Computed values

r2SCAN+rVV10 with HSE06 band edges run on trigonal B2O3(01-11)/hexagonal WS2(0001) heterojunction finished: valence band offset Ev(B2O3) − Ev(WS2) = -4.31 eV, conduction band offset Ec(B2O3) − Ec(WS2) = 2.70 eV